Calculated properties

We ran r²SCAN on K3In(IO3)6 [P-1] and found that its electron density-of-states effective mass is 2.3 mₑ, its CB effective density of states at 300 K is 8.7e+19 per cm³, its gap to the next-higher conduction band is 0.27 eV, its hole effective mass m_p* is 5.2 mₑ, its m_dh* is 5.5 mₑ and its 300 K effective density of valence-band states N_V is 3.2e+20 per cm³. We ran r2SCAN+rVV10 on Pb3I4Br2 [R-3m] and found that its electron density-of-states effective mass is 0.65 mₑ, its CB effective density of states at 300 K is 1.3e+19 per cm³, its gap to the next-higher conduction band is 0.10 eV, its hole effective mass m_p* is 3.9 mₑ, its m_dh* is 8.1 mₑ and its 300 K effective density of valence-band states N_V is 5.8e+20 per cm³. When K3Tl2Br5 [C2/m] is calculated with r2SCAN+rVV10, the electron density-of-states effective mass is 1.3 mₑ, the CB effective density of states at 300 K is 3.8e+19 per cm³, the gap to the next-higher conduction band is 0.33 eV, the hole effective mass m_p* is 3.7 mₑ, the m_dh* is 3.6 mₑ and the 300 K effective density of valence-band states N_V is 1.7e+20 per cm³. We ran r2SCAN+rVV10 on Ba3GeAs4 [Pnma] and found that its electron density-of-states effective mass is 3.1 mₑ, its CB effective density of states at 300 K is 1.4e+20 per cm³, its gap to the next-higher conduction band is 0.00 eV, its hole effective mass m_p* is 0.74 mₑ, its m_dh* is 1.1 mₑ and its 300 K effective density of valence-band states N_V is 2.9e+19 per cm³. We ran r²SCAN on Ga2(TeO3)3·3H2O [R3c] and found that its electron density-of-states effective mass is 2.8 mₑ, its CB effective density of states at 300 K is 1.2e+20 per cm³, its gap to the next-higher conduction band is 0.15 eV, its hole effective mass m_p* is 8.9 mₑ, its m_dh* is 18 mₑ and its 300 K effective density of valence-band states N_V is 1.9e+21 per cm³. We ran r2SCAN+rVV10 on CuGaTeSe [I212121] and found that its electron density-of-states effective mass is 0.082 mₑ, its CB effective density of states at 300 K is 5.9e+17 per cm³, its gap to the next-higher conduction band is 1.26 eV, its hole effective mass m_p* is 0.56 mₑ, its m_dh* is 1.1 mₑ and its 300 K effective density of valence-band states N_V is 2.9e+19 per cm³. We ran r2SCAN+U on Rb2NaMn3F12 [P-1] and found that its electron density-of-states effective mass is 6.9 mₑ, its CB effective density of states at 300 K is 4.6e+20 per cm³, its gap to the next-higher conduction band in the same spin channel is 0.03 eV, its ΔE from CBM to opposite-spin CBM is 1.89 eV, its hole effective mass m_p* is 4.9 mₑ and its m_dh* is 5.2 mₑ. We ran r2SCAN+rVV10 on C6H16N6NiS2 [P-1] and found that its electron density-of-states effective mass is 4.0 mₑ, its CB effective density of states at 300 K is 2e+20 per cm³, its gap to the next-higher conduction band is 1.97 eV, its hole effective mass m_p* is 10 mₑ, its m_dh* is 13 mₑ and its 300 K effective density of valence-band states N_V is 1.2e+21 per cm³. We ran r2SCAN+rVV10 on SbOBr [C2/m] and found that its electron density-of-states effective mass is 0.73 mₑ, its CB effective density of states at 300 K is 1.6e+19 per cm³, its gap to the next-higher conduction band is 1.06 eV, its hole effective mass m_p* is 0.78 mₑ, its m_dh* is 1.3 mₑ and its 300 K effective density of valence-band states N_V is 3.6e+19 per cm³. When C10H8Cu3I3N2S [P-1] is calculated with r2SCAN+rVV10, the electron density-of-states effective mass is 6.0 mₑ, the CB effective density of states at 300 K is 3.7e+20 per cm³, the gap to the next-higher conduction band is 0.00 eV, the hole effective mass m_p* is 7.2 mₑ, the m_dh* is 10 mₑ and the 300 K effective density of valence-band states N_V is 8.5e+20 per cm³. When Rb3La2PrTe6 [C2/m] is calculated with r2SCAN+rVV10, the electron density-of-states effective mass is 1.4 mₑ, the CB effective density of states at 300 K is 4.2e+19 per cm³, the gap to the next-higher conduction band is 0.17 eV, the hole effective mass m_p* is 0.72 mₑ, the m_dh* is 1.4 mₑ and the 300 K effective density of valence-band states N_V is 3.9e+19 per cm³. We ran r2SCAN+rVV10 on (NH3)2·H2O [P21/c] and found that its electron density-of-states effective mass is 0.50 mₑ, its CB effective density of states at 300 K is 8.9e+18 per cm³, its gap to the next-higher conduction band is 2.12 eV, its hole effective mass m_p* is 4.1 mₑ, its m_dh* is 8.7 mₑ and its 300 K effective density of valence-band states N_V is 6.5e+20 per cm³. We ran r2SCAN+rVV10 on Rb5BiO4F2 [Amm2] and found that its electron density-of-states effective mass is 0.87 mₑ, its CB effective density of states at 300 K is 2.1e+19 per cm³, its gap to the next-higher conduction band is 2.44 eV, its hole effective mass m_p* is 7.0 mₑ, its m_dh* is 12 mₑ and its 300 K effective density of valence-band states N_V is 1.1e+21 per cm³. When HgAs [R-3m] is calculated with r2SCAN+rVV10, the electron density-of-states effective mass is 0.61 mₑ, the CB effective density of states at 300 K is 1.2e+19 per cm³, the gap to the next-higher conduction band is 1.18 eV, the hole effective mass m_p* is 0.24 mₑ, the m_dh* is 1.6 mₑ and the 300 K effective density of valence-band states N_V is 5e+19 per cm³. When La2MgN2I2 [I4/mmm] is calculated with r2SCAN+rVV10, the electron density-of-states effective mass is 0.71 mₑ, the CB effective density of states at 300 K is 1.5e+19 per cm³, the gap to the next-higher conduction band is 0.60 eV, the hole effective mass m_p* is 1.0 mₑ, the m_dh* is 2.1 mₑ and the 300 K effective density of valence-band states N_V is 7.4e+19 per cm³. We ran r2SCAN+rVV10 on RbSrBeCl5 [C2/c] and found that its electron density-of-states effective mass is 0.48 mₑ, its CB effective density of states at 300 K is 8.4e+18 per cm³, its gap to the next-higher conduction band is 0.61 eV, its hole effective mass m_p* is 6.3 mₑ, its m_dh* is 6.3 mₑ and its 300 K effective density of valence-band states N_V is 3.9e+20 per cm³. We ran r²SCAN on Li2MnUSe4 [P2/m] and found that its electron density-of-states effective mass is 4.2 mₑ, its CB effective density of states at 300 K is 2.1e+20 per cm³, its gap to the next-higher conduction band in the same spin channel is 0.17 eV, its ΔE from CBM to opposite-spin CBM is 0.61 eV, its hole effective mass m_p* is 1.8 mₑ and its m_dh* is 3.7 mₑ. When FrBr2 [I4/mmm] is calculated with r2SCAN+rVV10, the electron density-of-states effective mass is 2.3 mₑ, the CB effective density of states at 300 K is 8.7e+19 per cm³, the gap to the next-higher conduction band is 2.18 eV, the hole effective mass m_p* is 1.1 mₑ, the m_dh* is 4.7 mₑ and the 300 K effective density of valence-band states N_V is 2.6e+20 per cm³. When C13H17ClN4O [P-1] is calculated with r2SCAN+rVV10, the electron density-of-states effective mass is 8.1 mₑ, the CB effective density of states at 300 K is 5.8e+20 per cm³, the gap to the next-higher conduction band is 0.04 eV, the m_dh* is 18 mₑ, the 300 K effective density of valence-band states N_V is 1.9e+21 per cm³ and the splitting of the top two valence bands is 0.00 eV. When Ba3(BH4)3(BO3) [Cmc21] is calculated with r²SCAN, the electron density-of-states effective mass is 0.80 mₑ, the CB effective density of states at 300 K is 1.8e+19 per cm³, the gap to the next-higher conduction band is 0.29 eV, the hole effective mass m_p* is 3.8 mₑ, the m_dh* is 3.4 mₑ and the 300 K effective density of valence-band states N_V is 1.6e+20 per cm³. When AuGaSe2 [I-42m] is calculated with r2SCAN+rVV10, the electron density-of-states effective mass is 0.49 mₑ, the CB effective density of states at 300 K is 8.7e+18 per cm³, the gap to the next-higher conduction band is 1.19 eV, the hole effective mass m_p* is 0.65 mₑ, the m_dh* is 3.2 mₑ and the 300 K effective density of valence-band states N_V is 1.5e+20 per cm³. When Cs4NaAg3F12 [I4/mmm] is calculated with r²SCAN, the electron density-of-states effective mass is 3.8 mₑ, the CB effective density of states at 300 K is 1.9e+20 per cm³, the gap to the next-higher conduction band in the same spin channel is 0.00 eV, the hole effective mass m_p* is 1.6 mₑ, the m_dh* is 2.7 mₑ and the 300 K effective density of valence-band states N_V is 1.1e+20 per cm³. We ran r²SCAN on U2SiO8·2H2O [Fddd] and found that its electron density-of-states effective mass is 14 mₑ, its CB effective density of states at 300 K is 1.3e+21 per cm³, its gap to the next-higher conduction band is 0.00 eV, its hole effective mass m_p* is 2.5 mₑ, its m_dh* is 2.2 mₑ and its 300 K effective density of valence-band states N_V is 8.1e+19 per cm³. We ran r2SCAN+rVV10 on CsAgPuSe3 [Cmcm] and found that its electron density-of-states effective mass is 7.3 mₑ, its CB effective density of states at 300 K is 5e+20 per cm³, its gap to the next-higher conduction band in the same spin channel is 0.00 eV, its hole effective mass m_p* is 1.9 mₑ, its m_dh* is 3.0 mₑ and its 300 K effective density of valence-band states N_V is 1.3e+20 per cm³. When RbPdPS4 [I4/mcm] is calculated with r2SCAN+rVV10, the electron density-of-states effective mass is 1.5 mₑ, the CB effective density of states at 300 K is 4.4e+19 per cm³, the gap to the next-higher conduction band is 0.45 eV, the hole effective mass m_p* is 2.5 mₑ, the m_dh* is 2.9 mₑ and the 300 K effective density of valence-band states N_V is 1.2e+20 per cm³. When NaPaBr6 [C2/m] is calculated with r2SCAN+rVV10, the electron density-of-states effective mass is 35 mₑ, the CB effective density of states at 300 K is 5.3e+21 per cm³, the gap to the next-higher conduction band is 0.16 eV, the hole effective mass m_p* is 4.5 mₑ, the hole mass m_h along the layers is 4.1 mₑ and the m_dh* is 7.1 mₑ. We ran r²SCAN on K2Ca6Si4O15 [P2/c] and found that its electron density-of-states effective mass is 0.48 mₑ, its CB effective density of states at 300 K is 8.3e+18 per cm³, its gap to the next-higher conduction band is 0.37 eV, its hole effective mass m_p* is 7.8 mₑ, its m_dh* is 8.5 mₑ and its 300 K effective density of valence-band states N_V is 6.3e+20 per cm³. We ran r²SCAN on SrTiIrO6 [P312] and found that its electron density-of-states effective mass is 7.2 mₑ, its CB effective density of states at 300 K is 4.9e+20 per cm³, its gap to the next-higher conduction band in the same spin channel is 0.07 eV, its hole effective mass m_p* is 12 mₑ, its m_dh* is 12 mₑ and its 300 K effective density of valence-band states N_V is 1.1e+21 per cm³. When C26H16N8O4 [P-1] is calculated with r2SCAN+rVV10, the electron density-of-states effective mass is 4.3 mₑ, the CB effective density of states at 300 K is 2.2e+20 per cm³, the gap to the next-higher conduction band is 0.28 eV, the hole effective mass m_p* is 4.0 mₑ, the m_dh* is 5.7 mₑ and the 300 K effective density of valence-band states N_V is 3.4e+20 per cm³. We ran r2SCAN+U on Pb2UF8 [I4/mmm] and found that its electron density-of-states effective mass is 23 mₑ, its CB effective density of states at 300 K is 2.7e+21 per cm³, its gap to the next-higher conduction band in the same spin channel is 0.19 eV, its ΔE from CBM to opposite-spin CBM is 1.12 eV, its hole effective mass m_p* is 4.9 mₑ and its m_dh* is 2.6 mₑ. We ran r²SCAN on GdBi2AuO6 [P2/m] and found that its electron density-of-states effective mass is 1.1 mₑ, its CB effective density of states at 300 K is 2.8e+19 per cm³, its gap to the next-higher conduction band in the same spin channel is 0.99 eV, its hole effective mass m_p* is 1.0 mₑ, its m_dh* is 1.1 mₑ and its 300 K effective density of valence-band states N_V is 2.9e+19 per cm³. When LiGaV4O8 [I-4] is calculated with r2SCAN+U, the electron density-of-states effective mass is 15 mₑ, the CB effective density of states at 300 K is 1.5e+21 per cm³, the gap to the next-higher conduction band in the same spin channel is 0.00 eV, the hole effective mass m_p* is 5.2 mₑ, the m_dh* is 6.6 mₑ and the 300 K effective density of valence-band states N_V is 4.2e+20 per cm³.